Simulation summary

compound & symmetry & functional & enthalpy of formation [eV per atom] \\
\hline
InGa3S5 & P1 & r2SCAN+rVV10 & -0.77 \\